Simulation summary

With r²SCAN, we obtain for the (110) BeMg2Si3P6 surface (I-42d) an ionization potential of 5.63 eV. Calculations on Hg2GeTe4 (I-4) (temperature: 600, bands: hse06, carriers: holes, doping: 19) with AMSET without the carriers' screening of phonons (r2SCAN's bands fitted to HSE06's, with spin-orbit coupling) yield an AMSET hole drift mobility at T = 600 K of 53 cm²/Vs, an AMSET hole mobility along the second-best axis at 600 K of 54 cm²/Vs, a relative contribution of polar optical phonons to hole scattering in the pure crystal at 600 K of 93 %, a hole POP scattering rate at 600 K (undoped crystal) of 74.3 per ps, an AMSET-calculated mobility at 600 K for a hole concentration of 10¹⁹ cm⁻³ of 44 cm²/Vs and a hole conductivity σp from AMSET (10¹⁹ holes/cm³, 600 K) of 71 S/cm. Calculations on the (211) Ni2Tl2O7 surface (Fd-3m) (spin-paired calculation) with r2SCAN+U yield an ionization potential of 6.36 eV. Calculations on MoZnN2 (P63mc) with HSE06 yield a minimum vertical separation between the two lowest conduction bands near the CBM (HSE06, up to 5 eV) of 1.04 eV. With r²SCAN, we obtain for Y4Si3H4Br4F10 (C2/m) a magnetic moment of 0.00 μB/atom. With r2SCAN+rVV10, we obtain for the (101) surface of cristobalite-like GeSe2 (I-42d) a surface energy σ of 0.55 J/m2. With strained cells' stresses (r2SCAN+U), we obtain for AuCu3O2 (R-3m) (temperature: 600, bands: hse06, carriers: holes, doping: 19) a longitudinal modulus used as AMSET input of 123 GPa. With GGA-PBEsol, we obtain for Sn2Pb3 (Cmcm) a logarithmically averaged phonon energy ħω_log of 5.0 meV, a London penetration depth λL in the clean limit of 52 nm, a ξ0 (clean limit) of 82 nm, a relative width of the superconducting gap distribution on the Fermi surface of 26 % and a λ⟨ω²⟩ of 56 meV². Calculations on In3Se4 (P-3m1) with r2SCAN+rVV10 yield a heat of formation of -0.59 eV per atom. With r²SCAN, we obtain for Co4GeB (Pnma) a ρ_calc of 8.60 g/cc, an energy relative to the most stable decomposition products of 83 meV atom⁻¹, an E_coh of 4.88 eV per atom and an electronic DOS g(EF) of 0.49 per eV per atom. Calculations on NaFeAlH6 (P312) with HSE06 yield a calculated smallest direct gap of 3.50 eV. Calculations on Ca2AuP (Fm-3m) (temperature: 300) with Boltzmann equation in PET-MAD, on a structure that the potential relaxed and DFT didn't yield a wave-like tunneling fraction of κL at room temperature from the Boltzmann transport equation with a machine learning potential of 20.01 %, a four-phonon scattering fraction for heat-carrying phonons at room temperature (BTE, MLIP) of 18.8 %, a MFP below which phonons contribute 50% of κ_lat at room temperature (ML potential, BTE) of 1.7 nm, a MLIP lattice thermal conductivity in the a direction at room temperature from the phonon BTE of 1.12 W/(m K), a BTE-calculated LTC along the b axis at room temperature using a machine-learning force field (MLFF) of 1.12 W/(m K) and a lattice thermal conductivity κL in the c direction at room temperature from the phonon BTE with a machine learning interatomic potential of 1.12 W/(m K). With r²SCAN, we obtain for Pd3S8 (R-3) a r2SCAN resistivity of a square wire of width 8 nm at room temperature, including any spin-orbit correction of 64.5 μΩ-cm, a Drude momentum relaxation time of electrons at room temperature in r2SCAN, with any spin-orbit coupling correction included of 8.6 fs, an electron-phonon resistivity at 77 K in the Ziman approximation of 6.06 μΩ-cm, a plasma frequency (r2SCAN, with any SOC correction) of 3.65 eV, a r2SCAN phonon-limited temperature coefficient of resistivity α at room temperature with any correction for spin-orbit coupling of 0.379 % per K and a ρ_max/ρ_min over directions (r2SCAN, SOC-corrected where applicable) of 1.07. With harmonic phonons in HSE06 (as a correction to r2SCAN's), we obtain for TcReTiTe (P4/nmm) (element: Te) a HSE06 frequency of the softest zone-centre optic mode (negative when imaginary) of 53 cm^-1, a highest Γ-point phonon frequency without LO-TO splitting (HSE06) of 319 cm^-1, a HSE06 frequency of the lowest cell-doubling zone-boundary mode (imaginary modes shown as negative) of 69 cm^-1, a minimum phonon frequency ω_min from the HSE06 hybrid functional (negative if imaginary, otherwise 0) of 0 cm^-1, an upper limit of the phonon spectrum calculated with HSE06 of 335 cm^-1 and an average vibrational frequency calculated with the HSE06 hybrid functional of 187 cm^-1. With r²SCAN, we obtain for Zn2HgSe3 (P42/mnm) a ρ_calc of 6.03 g/cc, an energy relative to the most stable decomposition products of 58 meV atom⁻¹ and an E_coh of 2.43 eV per atom. Calculations on the (102) PdRb5O2Te surface (P4/mmm) with r2SCAN+rVV10 (remark: perhaps lowered by a distortion) yield a surface energy σ of 0.40 J/m2.